Computed values

Mg<sub>2</sub>MoN<sub>2</sub>F (space group No. 187); LDA; E<sub>f</sub> -1.3 eV per atom
HfZr<sub>3</sub>O<sub>8</sub> (space group No. 38); r2SCAN (remark: doubtful: it includes the strain energy of another functional's geometry); E<sub>f</sub> -3.8 eV per atom
shandite Co<sub>3</sub>Sn<sub>2</sub>S<sub>2</sub>, ferromagnetic configuration; PBE; E<sub>f</sub> -0.3 eV per atom
Ag<sub>3</sub>In<sub>4</sub>Sn (space group No. 6); PET-OMat-S (machine-learned potential); E<sub>f</sub> 0.0 eV per atom
La<sub>2</sub>BiAlO<sub>6</sub> (space group No. 123); LAK; E<sub>f</sub> -2.6 eV per atom
GeSnS2Se2, sheet; MACE-MPA-0 (machine-learned potential); E<sub>f</sub> -0.2 eV per atom
wurtzite InN; PBEsol; E<sub>f</sub> -0.2 eV per atom [experiment: formation enthalpy = -4.1 kcal/mol (298.15 K)]
KYAu<sub>10</sub> (space group No. 191); PBE (remark: doubtful: it includes the strain energy of another functional's geometry); E<sub>f</sub> -0.3 eV per atom